Simulation summary

electron-induced loss of a singly charged oxygen cation from gas-phase TeO2Cl2 leaving neutral TeOCl2 and 2 free electrons by PBE0-D3(BJ)//ωB97X-D3(BJ) (remark: not checked against measurements) -> minimum energy thermochemically required for the reaction at 0 K 15.72 eV
CF(g) + e⁻ → C⁻(g) + F(g) by PBE0-D3(BJ)//ωB97X-D3(BJ) (remark: not checked against measurements) -> minimum energy thermochemically required for the reaction at 0 K 4.34 eV
gas-phase reaction e + MoBr(CO)4 → CO⁺ + MoBr(CO)3 + 2e by B2GP-PLYP-D3(BJ)//ωB97X-D3(BJ) (remark: not checked against measurements) -> minimum energy thermochemically required for the reaction at 0 K 15.15 eV
gas-phase ion-pair formation e⁻ + Rh(EtCp)(CO) → Rh(EtCp)⁻ + CO⁺ + e⁻ by ωB97M-V//ωB97X-D3(BJ) (remark: not checked against measurements; a ground state's spin is unsure) -> minimum energy thermochemically required for the reaction at 0 K 15.48 eV
gas-phase dissociative ionization e⁻ + pyrrole → C4H4N⁺ (SMILES C1=C[N]C=C1) + H + 2 e⁻ by ωB97M-V//ωB97X-D3(BJ) (remark: a ground state's spin is unsure) -> minimum energy thermochemically required for the reaction at 0 K 13.05 eV
dissociative attachment process e + WOCl4(AsH3) → O⁻ + WCl4(AsH3) in the gas phase by B2GP-PLYP-D3(BJ)//ωB97X-D3(BJ) (remark: not checked against measurements) -> minimum energy thermochemically required for the reaction at 0 K 4.73 eV
gas-phase DEA channel TiCl2(NH2) + e⁻ → TiCl2 + NH2⁻ by PBE0-D3(BJ)//ωB97X-D3(BJ) (remark: not checked against measurements) -> minimum energy thermochemically required for the reaction at 0 K 3.26 eV
the gas-phase dissociative electron attachment e⁻ + AlCl(NEtMe) → Al(NEtMe) + Cl⁻ by B2GP-PLYP-D3(BJ)//ωB97X-D3(BJ) (remark: not checked against measurements) -> minimum energy thermochemically required for the reaction at 0 K -0.18 eV
dissociative attachment process e + TiF4 → F⁻ + TiF3 in the gas phase by B2GP-PLYP-D3(BJ)//ωB97X-D3(BJ) (remark: not checked against measurements) -> minimum energy thermochemically required for the reaction at 0 K 2.35 eV
gas-phase dissociative ionization e⁻ + Si(OMe) → Si + OCH3⁺ (rearranged) + 2 e⁻ by r2SCAN-D4//ωB97X-D3(BJ) (remark: not checked against measurements) -> minimum energy thermochemically required for the reaction at 0 K 11.81 eV
dissociative attachment of a free electron to NbF5(CO) (gas phase, products NbF4(CO)⁻ and F) by r2SCAN-D4//ωB97X-D3(BJ) (remark: not checked against measurements) -> minimum energy thermochemically required for the reaction at 0 K 2.91 eV
gas-phase dissociative electron attachment e⁻ + Si(NH2)(OMe)2 → Si(NH2)(OMe)⁻ + OCH3 by PBE0-D3(BJ)//ωB97X-D3(BJ) (remark: not checked against measurements) -> minimum energy thermochemically required for the reaction at 0 K 3.13 eV
electron-induced dipolar dissociation of gaseous WHCl4 into Cl⁻ and WHCl3⁺ by CCSD(T)//ωB97X-D3(BJ) (remark: not checked against measurements) -> minimum energy thermochemically required for the reaction at 0 K 7.56 eV
gas-phase dissociative electron attachment e⁻ + SeMe(SMe) → SeMe⁻ + SMe by ωB97M-V//ωB97X-D3(BJ) (remark: not checked against measurements) -> minimum energy thermochemically required for the reaction at 0 K 0.68 eV
electron-induced loss of a singly charged hydrogen cation from gas-phase BH(NH2)2 leaving neutral B(NH2)2 and 2 free electrons by ωB97M-V//ωB97X-D3(BJ) (remark: not checked against measurements) -> minimum energy thermochemically required for the reaction at 0 K 18.07 eV
the gas-phase dissociative ionization e⁻ + TeH(NEtMe) → TeH⁺ + NEtMe + 2 e⁻ by r2SCAN-D4//ωB97X-D3(BJ) (remark: not checked against measurements) -> minimum energy thermochemically required for the reaction at 0 K 10.48 eV